First-principles data

When a neutral Y vacancy defect (Vac_Y) (site 2 of 3) in Y5S6 in C2/m (in the sulfur-rich limit, using a cell of 33 atoms) is calculated with r2SCAN meta-GGA, the formation energy is -3.01 eV. When a neutral Si vacancy defect (Vac_Si) (4-fold site) in YPtSi2 in P21/m (32-atom cell, chemical potentials of the pure elements) is calculated with r2SCAN+SOC, the formation energy is 1.45 eV. When a neutral Nb-on-Zn antisite in Nb4ZnC2P in P-6m2 (32-atom cell, from the pure elements) is calculated with HSE06 hybrid DFT (remark: doubtful: it includes the strain energy of another functional's geometry), the formation energy is 1.10 eV. When a neutral Pt vacancy defect (Vac_Pt) (site 1 of 3) in Ca2Pt4Zn3Ga in P-4m2 (30-atom cell, chemical potentials of the pure elements) is calculated with r2SCAN meta-GGA, the formation energy is 1.68 eV. We ran SCAN+rVV10 on a neutral Zr vacancy defect (Vac_Zr) (site 3 of 4) in CaPb3Zr4O12 in P1 (40-atom cell, chemical potentials of the pure elements) (remark: doubtful: it includes the strain energy of another functional's geometry) and found that its formation energy is 13.70 eV. We ran DFT (PBEsol) on a neutral Co vacancy in NpCo2 in Fd-3m (24-atom cell, Np-rich) (remark: doubtful) and found that its formation energy is 1.52 eV. When neutral In on the Se site (In_Se) (3-fold site) in Ir4InSe8 in I-4m2 (26-atom cell, chemical potentials of the pure elements) is calculated with r2SCAN-L (remark: doubtful: it includes the strain energy of another functional's geometry), the formation energy is 0.92 eV. We ran DFT (PBEsol) on neutral Bi on the P site (Bi_P) in Ba5Bi2P in P-1 (32-atom cell, chemical potentials of the pure elements) and found that its formation energy is 0.72 eV. When a neutral H interstitial defect (H_i) in Ag3TiF7 in R3m (33-atom cell, chemical potentials of the pure elements) is calculated with DFT (PBEsol), the formation energy is 0.23 eV. When a neutral O vacancy defect (Vac_O) (site 2 of 2) in Zr4O in R-3 (in the zirconium-rich limit, using a cell of 30 atoms) is calculated with TM (remark: doubtful: it includes the strain energy of another functional's geometry), the formation energy is 0.05 eV. When a neutral Pd vacancy (site 3 of 3) in La2Pd4Ga3Si in C222 (30-atom cell, from the pure elements) is calculated with r2SCAN meta-GGA, the formation energy is 2.06 eV. When neutral Ag on the La site (Ag_La) (next to 3 Ag and 4 Pd) in La4PdAg3 in Pmm2 (32-atom cell, chemical potentials of the pure elements) is calculated with PET-MAD-S 1.6 (machine-learned potential), the formation energy is 1.17 eV. When neutral Ca on the Pb site (Ca_Pb) in CaPb4S5 in I4/m (40-atom cell, chemical potentials of the pure elements) is calculated with DFT-LDA, the formation energy is -3.42 eV. We ran PET-OMat-S+D3(BJ) (machine-learned potential) on neutral Zr on the Na site (Zr_Na) in NaAu3ZrTe4 in P-43m (36-atom cell, chemical potentials of the pure elements) and found that its formation energy is 1.89 eV. When neutral La on the Ca site (La_Ca) in CaLa3Te4 in P63/mmc (64-atom cell, chemical potentials of the pure elements) is calculated with DFT (PBEsol), the formation energy is 0.02 eV. When a neutral Pt vacancy (site 3 of 4) in V2Pt9Zn in P4/mmm (48-atom cell, from the pure elements) is calculated with N12 (remark: doubtful: it includes the strain energy of another functional's geometry), the formation energy is 2.15 eV. When a neutral Sn vacancy defect (Vac_Sn) in CsSnF2Br in Cm (35-atom cell, chemical potentials of the pure elements) is calculated with DFT (PBEsol), the formation energy is 0.75 eV. When a neutral Ga vacancy defect (Vac_Ga) (site 2 of 2) in InGa2AlP4 in P1 (48-atom cell, chemical potentials of the pure elements) is calculated with PET-MAD-S 1.6 (machine-learned potential), the formation energy is 4.46 eV. We ran r2SCAN meta-GGA on a neutral Al vacancy defect (Vac_Al) in Ba2Mg3Al in R-3m (24-atom cell, chemical potentials of the pure elements) and found that its formation energy is 0.84 eV. When a neutral Ca vacancy defect (Vac_Ca) (3-fold site) in Ca5Bi3 in P63/mcm (in the calcium-rich limit, using a cell of 32 atoms) is calculated with DFT-LDA (remark: doubtful: it includes the strain energy of another functional's geometry), the formation energy is 1.65 eV. We ran DFT (PBEsol) on a neutral O interstitial defect (O_i) in Ru3PtNi3Ge4 in P3m1 (33-atom cell, chemical potentials of the pure elements) (remark: doubtful: a reported test of magnetic order or of stability may not show what is said of it) and found that its formation energy is -1.86 eV. When a neutral Sn vacancy defect (Vac_Sn) in La4CoSnBi in P21/m (28-atom cell, chemical potentials of the pure elements) is calculated with HSE06 hybrid DFT (remark: doubtful: it includes the strain energy of another functional's geometry), the formation energy is 3.11 eV. We ran vdW-DF3-opt2 on a neutral native Cd interstitial (Cd_i) in Pb5CdS3Se3 in Pmm2 (24-atom cell, chemical potentials of the pure elements) and found that its formation energy is 1.64 eV. We ran optB88-vdW on neutral Ta on the Sb site (Ta_Sb) in Ti5TaSb2 in P-4m2 (32-atom cell, chemical potentials of the pure elements) (remark: doubtful: it includes the strain energy of another functional's geometry) and found that its formation energy is 0.46 eV.